First-principles data

1. amorphous InGaZnO4 of low density (5.53 g/cm³), O atom (bonded to 2 In and 1 Zn; 4.00 Å from the defect) at an O vacancy holding two H (charge +2; as one H on metal and a hydroxyl; the missing O was bonded to 4 In; nearest metals In at 2.3 Å, In at 2.3 Å, In at 2.3 Å, In at 2.6 Å and Ga at 3.6 Å): LAK on r2SCAN geometries (remark: such values missed their lab check; a learned potential made the glass) ¹⁷O quadrupole coupling constant (C_Q) 4.80 MHz